DFT results

[DFT-r2SCAN] tetragonal FeNiPt2 in P4/mmm, #123: lattice parameter a = 3.855 Å, lattice constant c = 3.641 Å, ρ_calc = 15.49 g/cm³, average distance from each atom to its closest neighbor = 2.651 Å, shortest Ni nearest-neighbour distance = 2.651 Å, longest Ni bond length in the first coordination shell = 2.726 Å; vs measured: a = 3.871, c = 3.635 Å (ferronickelplatinum), density 15.39 g/cm³ (ferronickelplatinum, calculated from X-ray cell)
[DFT-r2SCAN] orthorhombic GeO4Ti in Cmmm, #65, 5 GPa: lattice parameter a = 6.338 Å, length of lattice vector b = 6.374 Å, lattice constant c = 2.890 Å, ρ_calc = 5.248 g/cm³, average distance from each atom to its closest neighbor = 1.897 Å, shortest O nearest-neighbour distance = 1.889 Å
[r2SCAN+D3(BJ)] orthorhombic N (nitrogen) in Immm, #71, 3 GPa: lattice parameter a = 3.187 Å, length of lattice vector b = 4.254 Å, ρ_calc = 1.571 g/cm³, average distance from each atom to its closest neighbor = 1.106 Å, shortest N nearest-neighbour distance = 1.106 Å, longest N bond length in the first coordination shell = 1.106 Å; vs measured: N2 (solid) at ambient pressure: density 1.027 g/cm³
[DFT-r2SCAN] tetragonal As2CuGa3Te2 in P-4m2, #115: lattice parameter a = 4.119 Å, lattice constant c = 11.77 Å, ρ_calc = 5.636 g/cm³, average distance from each atom to its closest neighbor = 2.501 Å, shortest Cu nearest-neighbour distance = 2.539 Å, longest Cu bond length in the first coordination shell = 2.539 Å
[DFT-HSE06] tetragonal ordered In0.5Al0.5P in I-42d, #122, +3% (001) biaxial strain: lattice parameter a = 5.857 Å, lattice constant c = 10.96 Å, ρ_calc = 3.599 g/cm³, average distance from each atom to its closest neighbor = 2.441 Å, shortest In nearest-neighbour distance = 2.576 Å, longest In bond length in the first coordination shell = 2.576 Å
[DFT-PBEsol] tetragonal Al2Co3V in P4/mmm, #123, +2.4% strain applied along the [001] axis: lattice parameter a = 2.792 Å, lattice constant c = 8.828 Å, ρ_calc = 6.800 g/cm³, average distance from each atom to its closest neighbor = 2.450 Å, shortest Co nearest-neighbour distance = 2.449 Å, longest Co bond length in the first coordination shell = 2.964 Å
[DFT-r2SCAN] tetragonal ordered InP0.8Sb0.2 in I-4m2, #119, -3% (001) biaxial strain: lattice parameter a = 4.143 Å, lattice constant c = 31.09 Å, ρ_calc = 5.102 g/cm³, average distance from each atom to its closest neighbor = 2.572 Å, shortest Sb nearest-neighbour distance = 2.750 Å, longest Sb bond length in the first coordination shell = 2.750 Å
[DFT-PBEsol] trigonal CGa2NSc4 in P-3m1, #164: lattice parameter a = 3.227 Å, lattice constant c = 14.24 Å, ρ_calc = 4.465 g/cm³, average distance from each atom to its closest neighbor = 2.412 Å